DFT results

Crystal  Symmetry  Functional  Formation energy from the elements [eV atom⁻¹]  measured
GeTe  Cmc2_1, no. 36  r2SCAN+D4  0.0  GeTe (R3m): formation enthalpy -7.8 kcal/mol (298 K)
rutile-type ZrO2  P42/mnm  PBEsol  -3.4  ZrO2 (baddeleyite, P21/c): formation enthalpy -1097.5 kJ/mol (298.15 K)
K6NaAlGeO7  P2_13, no. 198  HSE06  -1.8  -
Li4CuZnSi2  I-42d, no. 122  r²SCAN  -0.3  -
Nb(BO3)(TeO3)  P3, no. 143  r2SCAN+rVV10  -2.2  -
Ba3Nb5O14N  P4bm, no. 100  r2SCANh  -3.0  -
AuCl  I4_1/amd, no. 141  r²SCAN  -0.3  formation enthalpy -35.2 kJ/mol (298 K)
KLaAlNbO6  F-43m, no. 216  r²SCAN  -3.1  -
HgTe2  P-42_1m, no. 113  r2SCAN+rVV10  -0.1  -
Cs2Rb2TiO4  P-1, no. 2  r²SCAN  -2.2  -
Hg13Cd2As8Cl12  P2_1/c, no. 14  r2SCAN+rVV10  -0.6  -
GaS  R3m, no. 160  HSE06+D3  -0.8  GaS (P63/mmc): formation enthalpy -196 kJ/mol